DFT results

Formula; Space group; System; Theory; Calculated energy gap [eV]
(100)-oriented CoGe2NiSc surface; I-4m2, no. 119; 5.7 Å thick; DFT (r2SCAN); 0.00
Hf3S5Se5Zr2; Cm, no. 8; two-dimensional structure, 2 ML; DFT (LDA); 0.57